First-principles data

LaNi$_2$Cu$_2$ [I4/mmm] / r²SCAN (remark: metallic, and in good metals electrons carry most of the heat) / bulk over shear modulus: 3.66 / longitudinal sound speed: 4.26 km/s / transverse sound speed: 1.91 km/s / mean sound speed: 2.15 km/s / Debye temperature: 255 K / minimum lattice thermal conductivity: 0.71 W/(m K)
Ag$_2$Zn$_7$ [Cmcm] / r²SCAN / permittivity at 633 nm (ε1): -10 / permittivity at 633 nm (ε2): 34
Na2AgBi [Cmcm] / r2SCAN+rVV10 / hole mass (along a): 0.35 m_e / hole mass (along c): 0.40 m_e / hole mass (along b): 1.3 m_e
Zr$_2$PdAu$_3$Al$_2$ [P3m1] / r²SCAN / reflectance (450 nm): 51 % / reflectance (550 nm): 48 % / reflectance (633 nm): 46 % / reflectance (650 nm): 45 %
Sr$_2$Co$_3$O$_8$ [P-1] / r2SCAN+U / mean electron mass: 28.00 m_e
Ra$_2$CrTaO$_6$ [Fm-3m] / r2SCAN+U / volume: 14 Å³/atom
Ba$_3$LuRuIrO$_9$ [P6$_3$mc] / HSE06 / calculated band gap: 1.3 eV
Y$_4$AgIn$_3$ [P4/mmm] / r²SCAN / colour CIELAB (L*): 80 / colour CIELAB (a*): -2 / colour CIELAB (b*): 0.00 / colour CIELAB (C*): 2
La$_2$Pd$_4$AuGe$_3$ [P-4m2] / r²SCAN / calculated band gap: 0.0 eV
MgFe$_2$RuC [P4/mmm] / r²SCAN / field gradient Vzz (Ru): -9.98 ×10²¹ V/m² / field gradient's asymmetry (Ru): 0.29 / quadrupole coupling size (Ru): 111 MHz / highest NQR line (Ru): 32.8 MHz / field gradient Vzz (C): -0.30 ×10²¹ V/m² / field gradient's asymmetry (C): 0.31
Y$_2$ZnSe [Cmcm] / r²SCAN / mean Bader basin volume (Y): 17.4 Å³ / mean Bader basin volume (Zn): 28.9 Å³ / mean Bader basin volume (Se): 31.7 Å³
SrCdGeS$_4$ [Ama2] / r2SCAN+rVV10 / band centre from the valence band top (filled shells, S 3p): -1.94 eV